Calculated properties

compound	symmetry	case	theory	result	lab value
Sc₄ZnAs₄S	R3m	-	hybrid DFT (HSE06)	computed energy gap 2.07 eV	-
NbS (niobium monosulfide)	P6̄m2	+2% biaxial strain in the (10-10) plane	DFT (r2SCAN)	unit-cell parameter c 3.379 Å; mass per unit volume 6.477 g cm⁻³; average distance from each atom to its closest neighbor 2.539 Å; min. Nb–1NN distance 2.539 Å; maximum first-shell Nb–neighbour separation r_max 2.557 Å; lattice strain perpendicular to the (101̄0) planes -1.481 %	unstrained NbS (WC type, P-6m2): a = 3.32, c = 3.23 Å (S-poor, in equilibrium with Nb, X-ray powder diffraction)
BaBiO₃ (barium bismuthate)	Pm3̄m	at 6 GPa	OFR2	589 nm reflectivity 2.133 %; RI at 589 nm 1.331; extinction coefficient at 589 nm 0.079; RI at 193 nm 2.316; extinction coefficient at 193 nm 1.037	-
lanthanum silver gold oxide (La₆AgAuO₁₂)	C2/m	-4.5% biaxial strain in the (001) plane	hybrid DFT (HSE06)	cell parameter a 7.560 Å; b 10.95 Å; unit-cell parameter c 7.556 Å; mass per unit volume 7.414 g cm⁻³; average distance from each atom to its closest neighbor 2.150 Å; min. Ag–1NN distance 1.964 Å	-